Formula	Symmetry	Case	Functional	Remark	Result
zircon-type HfSiO4	-	-1% biaxial strain in the (001) plane	HSE06	-	calculated Eg (direct) 7.775 eV; strain energy 3.180 meV/atom; mean in-plane stress (negative in compression) -4.505 GPa
cubic perovskite SrTaO3	Pm-3m	-	rMS-RPBEl	-	volume per atom 13.4 Å3/atom
Mg4STe3	P3m1	-	PBEsol	without LO-TO splitting	highest optical phonon frequency at Γ 363 cm^-1
ordered Hg0.5Zn0.5Se0.5Te0.5	R3m	-	PBEsol	-	C44 16.46 GPa; Poisson's ratio (Hill) 0.336; longitudinal acoustic velocity (polycrystalline average) 3.314 km/s; polycrystalline transverse sound velocity 1.648 km/s; elastic-constant Debye temperature TD 180.6 K
Ag3NiBa2Si2	P3m1	-	MACE-MPA-0 (machine-learned potential)	without LO-TO splitting	highest optical phonon frequency at Γ 238 cm^-1
Ag3SnTe4	Pmn21	-	r2SCAN	-	volume per atom 32.7 Å3/atom
WLi2F6	P-31c	-	PET-MAD-S 1.6 (machine-learned potential)	-	maximum phonon frequency at Γ (simulation cell) 620.9 cm^-1; relative energy taking the P-31m atomic ordering with 67% unlike-species pairs as zero 47.53 meV/atom
TiVRh	P2/c	at 10 GPa	TM	-	electronic DOS in a window of about ±0.4 eV centered on the Fermi energy 0.977 states/eV per atom
Ti4CN	Cmmm	-	r2SCAN	-	enthalpy of formation -1.14 eV per atom
V3Co2Ga3	P-62m	-	r2SCAN	-	volume per atom 13.0 Å3/atom
ordered RuIn0.2Al0.8	P4/mmm	on the lattice of Fe5InAl4	MS0	-	electronic DOS in a window of about ±0.2 eV centered on the Fermi energy 0.717 states/eV per atom
GaBP2	Aem2	-	r2SCAN+rVV10	-	calculated Eg (direct) 0.963 eV
HfInSe2	R-3m	-	RPA@r2SCAN	-	enthalpy of formation -1.01 eV per atom
SrCdCu4O6	Pmm2	-	LDA	doubtful: it includes the strain energy of another functional's geometry	enthalpy of formation -1.27 eV per atom
Ba2Fe2OSe2Cl2	I4/mmm	-	HSE06	-	magnetization M 0.89 μB/atom
CoFe3Nb2	P6_3/mmc	at 8 GPa	PBEsol+DMFT	-	calculated bandgap 0.00 eV
SnMg4Se5	R-3m	-	r2SCAN+D3(BJ)	-	calculated bandgap 1.24 eV
AgCuP2N4	I-4	-	PBEsol	-	incompressibility 207 GPa
AlGa4InSb6	Pmm2	-	PBEsol	-	median energy of optical transitions 2.960 eV
Pb3Te2Br2	C2/m	-	MACE-MPA-0 (machine-learned potential)	-	lowest zone-center optical phonon frequency (negative if imaginary) 37.29 cm^-1
YbLiO2	R-3m	-	BEEF-vdW	-	elastic-constant Debye temperature TD 344.0 K
Sn4Cu2NbZr	Cm	-	r2SCAN	-	enthalpy of formation -0.18 eV per atom
Os2Sb2TeS	P-1	-3.6% uniaxial strain along [010]	HSEsol	-	calculated Eg (direct) 1.334 eV
Mo3VSe8	P-6m2	-	HSE06+D3(BJ)	-	maximum site-projected spin moment 1.262 μB